Simulation summary

## TaNbSn (Cmcm), element: Sn
r2SCAN, harmonic results
RMS displacement of Sn along one axis at 298 K (r2SCAN): 0.067 Å